When an interstitial Ar atom (Ar_i) in wurtzite zinc oxide (P6_3mc) is calculated with DD-RSH-CAM, the d_min(Ar–O), q = +1 is 2.12 Å and the d_min(Ar–Zn), q = 0 is 2.24 Å.